Simulation summary

Within MACE-MPA-0 (machine-learned potential), In2CoNiSn2 (R3m) is found to have a volume of 19.9 Å³/atom.
Mg6OsS6O2 (I4/mmm) was studied in DFT (PBEsol), where its volume equals 16.6 Å³/atom.